First-principles data

Q: What does r²SCAN give for the InCu (10-10) surface in #191 (6.1 Å thick film)?
A: The electron work function is 4.2 eV.

Q: What does HSEsol give for the (10-10) surface of Fe2Co2PtNi in P-3m1 (10.5 Å film)?
A: The electron work function is 4.1 eV.

Q: What does r²SCAN give for the AlIrLa (10-10) surface in #189 (12.2 Å thick film)?
A: The electron work function is 2.4 eV.

Q: What does HSE06 give for a (110) surface slab of PtRu3GeSi3 (approximately 11 Å thick, with Ga on the outermost Si sites)?
A: The electron work function is 4.8 eV.

Task: estimate the r²SCAN result for the SnNbTa (110) surface in #107 (12.4 Å thick film).
Answer: electron work function 4.4 eV

Q: What does LDA give for a free-standing 2D crystal of Nb5Se2 in #139 (layer count 1)?
A: The electron work function is 4.3 eV.

Task: estimate the HSE06 result for the Nb3TaTi2 (010) surface in #2 (10.7 Å thick film).
Answer: electron work function 3.6 eV

Task: estimate the PBEsol result for the (010) surface of BaPtBi3 in Pmn21 (6.5 Å film).
Answer: electron work function 3.3 eV

Task: estimate the HISS result for the (010) surface of Fe2Pt3Al in Cmmm (17.5 Å film).
Answer: electron work function 4.7 eV

Q: What does HSE12s give for the Nb2CaSrO6 (100) surface in #121 (11.2 Å thick film)?
A: The electron work function is 2.5 eV.

Task: estimate the r²SCAN result for the (10-11) surface of BaCa2Mg2Sn2 in R-3m (13.0 Å film).
Answer: electron work function 3.5 eV

Task: estimate the HSE06 result for the Zn5CuAg4 (110) surface in #123 (8.4 Å thick film).
Answer: electron work function 4.4 eV

Q: What does r2SCAN+rVV10 give for the NiNb2Ge2 (100) surface in #12 (17.1 Å thick film)?
A: The electron work function is 4.3 eV.

Task: estimate the HSE06 result for the Ir2B3 (10-10) surface in #194 (8.0 Å thick film).
Answer: electron work function 5.3 eV

Task: estimate the PBEsol result for the Sc2N (11-20) surface in #166 (4.8 Å thick film).
Answer: electron work function 3.0 eV

Task: estimate the HSE06+D3(BJ) result for a sheet of Zr3NbTe8 in R-3m (1 layer) (remark: doubtful).
Answer: electron work function 4.8 eV